HSE06 gives trigonal Br4InNa (P3m1, trigonal) a calculated E_gap of 0.48 eV. optB86b-vdW gives MgY2NiAu (Cmmm) a DOS near EF (about ±0.2 eV) of 0.748 states/eV per atom. PBEsol predicts that orthorhombic Ge2IrNi (Pmn21, orthorhombic) has a formation energy per atom of -0.39 eV atom⁻¹. LDA gives orthorhombic Co3Ge2Ni2Si3 (Cmmm, orthorhombic) (remark: doubtful: it includes the strain energy of another functional's geometry) a formation energy per atom of -0.38 eV atom⁻¹. PBE+D3(BJ) gives SnPtS4 (P2/m) (+0.5% biaxial strain in the (100) plane) a cell volume per atom of 20.1 A^3/atom. EAM (force field) gives rhombohedral Co9Ta2W (R3m, rhombohedral) a cell volume per atom of 12.2 A^3/atom. PBEsol gives half-Heusler ScNiSb (F-43m) (remark: without LO-TO splitting) a highest optical phonon frequency at Γ of 250 cm-1. LDA predicts that Ag7CuNi4Sn4 (Pm) (-2% biaxial strain in the (010) plane) has a DOS near EF (about ±0.4 eV) of 0.445 states/eV per atom. PET-OMat-S (machine-learned potential) gives trigonal AlCuRh (P3m1, trigonal) a cell volume per atom of 13.7 A^3/atom. PBEsol gives tetragonal AlLa2O6Sc (P4/mmm, tetragonal) an electron band mass of 0.58 mₑ. PBE gives hexagonal Br2ClTl3 (P-6m2, hexagonal) (-1.2% biaxial strain in the (0001) plane) an a-axis lattice constant of 4.531 angstrom, a c of 12.41 angstrom, a D_calc of 6.084 g cm⁻³, a mean nearest-neighbour distance of 3.318 angstrom, a shortest center-to-vertex distance in the Cl coordination polyhedron of 3.270 angstrom and a distance from chlorine to the furthest atom in its first coordination sphere of 3.270 angstrom. r2SCAN predicts that Ti2CS2 (I4/mmm) (at 2 GPa) has a calculated E_gap of 0.00 eV. WC predicts that cubic Cu2Pt (Fm-3m, cubic) has a DOS near EF (about ±0.2 eV) of 0.397 states/eV per atom, an elastic modulus C11 of 148.0 GPa, an elastic modulus C12 of 148.9 GPa and an elastic modulus C44 of -1.22 GPa. MACE-MPA-0+D3(BJ) (machine-learned potential) predicts that monoclinic CO4Si (C2, monoclinic) has a formation energy per atom of -2.06 eV atom⁻¹. LDA predicts that WNbCo6 (P4/mmm) (+3.6% biaxial strain in the (001) plane) has a DOS near EF (about ±0.2 eV) of 1.123 states/eV per atom. PBEsol+D3 gives trigonal MgSe3Zn2 (P3m1, trigonal) (remark: doubtful: it includes the strain energy of another functional's geometry) a formation energy per atom of -0.82 eV atom⁻¹.